Simulation summary

CaTe [P63/mmc], (10-12) surface by DFT-r2SCAN => E_surf 0.6 J/m2
CdAs2 [I4122], (110) surface by r²SCAN+rVV10 => E_surf 0.7 J/m2
BiCuO2 [P21/m], (001) surface by r²SCAN+rVV10 => E_surf 0.3 J/m2
Ni3Pt [P63/mmc], (20-21) surface by DFT-r2SCAN => E_surf 2.0 J/m2
vanadium molybdenum hydride (V₂Mo₃H) [I4̄m2], (116) facet by DFT-PBEsol => E_surf 3.1 J/m2
ordered W₀.₇₅Mo₀.₂₅ [Pm3̄n], (111) facet by r²SCAN+rVV10 => E_surf 4.1 J/m2
CaZrAs₂O₈ [I4̄m2], (100) facet by DFT-r2SCAN => E_surf 0.6 J/m2
bismuth iridium telluride (BiIrTe₆) [R3̄], (415̄0) facet by DFT-r2SCAN => E_surf 0.3 J/m2
Ra2PbTiO6 [Fm-3m], (111) surface by DFT-r2SCAN (remark: may be polar) => E_surf 1.3 J/m2
Y3InN [Pm-3m], (211) surface by DFT-r2SCAN => E_surf 1.4 J/m2
lanthanum thulium scandium oxide (LaTmSc₂O₆) [Pmc2₁], (100) facet by DFT-r2SCAN => E_surf 1.4 J/m2
chalcopyrite BeGeP₂, (110) facet by DFT-r2SCAN => E_surf 1.1 J/m2